Compound	Symmetry	System	Method	Calculated electronic band gap [eV]	experimental value
HfSSe	P3m1	-4.5% uniaxial strain along [0001], other dimensions held	LDA (VWN)	0.2	-
ordered GdGa0.5Al0.5O3	R3, rhombohedral	-	HSE06	5.7	-
BiInSe2Te	-	freestanding sheet, isotropic in-plane strain of +0.5%	revPBE+D3	0.9	-
AgCuCl2	P3m1	at 4 GPa	PBEsol+SOC	0.3	-
SnWO5	Pm, monoclinic	(001) in-plane biaxial strain of -1%	PBEsol	0.5	-
rutile germanium dioxide	P42/mnm, tetragonal	-0.8% uniaxial deformation along [100]	GW (G₀W₀@PBE)	3.1	unstrained GeO2 (rutile, P42/mnm): band gap 4.68 eV
tin disulfide	-	freestanding sheet	HSE06	2.5	-
ordered RbTa0.5Nb0.5O3	P4/mmm, tetragonal	-	r2SCAN	1.7	-